[vdW-DF3-opt1] Mo₅Ge₃C in P6₃/mcm, Si_C center, 1 out of 4: density of states within about 0.4 eV of the Fermi level = 0.800 states/eV per atom
[LDA] Mg₅In₂Sn₂, (001) thin film, film thickness ~12 Å, plane indexed on the ordered lattice: work function = 3.9 eV
[r²SCAN] RhPt₄Al₅ in P4/m: volume = 14 Å³ per atom
[BEEF-vdW] La₂RhNiB₂N₂ in P4̄m2: density of states within about 0.4 eV of the Fermi level = 0.338 states/eV per atom
[PBEsol] MnCo3Ni4Al8 in I4/mmm: volume = 12 Å³ per atom
[HSE06] MnFeNiGa in F-43m, (110) surface, 4.0 Å film: calculated band gap = 0.0 eV
[PBEsol+DMFT] Ni₂AuZn (100) in Pmmn, 10.6 Å thick: largest lasting moment of a d shell in the paramagnet = 0.380 μB, largest instantaneous moment of a d shell = 0.991 μB, mass enhancement of the quasiparticles = 2.084
[r2SCAN+D3(BJ)] H4MnSOCl2 in C2: largest spin moment on one atom = 4.533 μB